Computed values

transition-state theory on PBEsol with r2SCAN+rVV10's prefactor run on single adatom of Pt at a step of type A (square microfacet) on Au(111) (remark: the same calculation in r2SCAN+rVV10 missed its lab check on barriers) finished: hopping rate per path along the step edge, at its foot, at 25 °C = 0.031 s⁻¹, hopping rate per path along the step edge, at its foot, at 100 °C = 20 s⁻¹, hopping rate per path along the step edge, at its foot, at 250 °C = 32000 s⁻¹, hopping rate per path along the step edge, at its foot, at 400 °C = 1.9e+06 s⁻¹